Calculated properties

- Rh(CO)3 on CO/Rh(111) at a precoverage of 4.0 CO/nm², 1.01 nm² of surface per periodic cell: rev-vdW-DF2 shortest bond from adsorbate Rh to surface Rh 2.56 Å, shortest bond from adsorbate C to surface Rh 1.95 Å, longest Rh-C bond length within the adsorbate 2.02 Å, longest C-O bond length within the adsorbate 1.23 Å, Rh-O bond length within the adsorbate 2.21 Å
- Rh(PF3)4* on Al/Rh-terminated RhAl(110): rev-vdW-DF2 shortest bond from adsorbate Rh to surface Rh 2.82 Å, shortest bond from adsorbate Rh to surface Al 3.06 Å, shortest bond from adsorbate P to surface Rh 2.44 Å, shortest bond from adsorbate F to surface Al 2.19 Å, longest Rh-P bond length within the adsorbate 2.32 Å, longest F-P bond length within the adsorbate 1.68 Å